r²SCAN predicts that the C54 TiSi2 (131) twin boundary with W substituting for Ti (solute coverage 2.74 nm⁻², axes a < b < c) (remark: the solute's site lies off the boundary plane) has a nearest-neighbour W–Si spacing (minimum) of 2.55 angstrom, a nearest-neighbour W–Ti spacing (minimum) of 3.16 angstrom, a Bader partial charge on the W solute of 0.15 e and an additional expansion perpendicular to the boundary plane vs. the clean boundary of -0.04 angstrom.